Simulation summary

sulvanite-type Cu3VTe4, one copper and one vanadium atom with their lattice sites swapped, charge: 0
functional: r2SCAN+rVV10
formation energy of a pair of neighbouring anti-site defects: 2.24 eV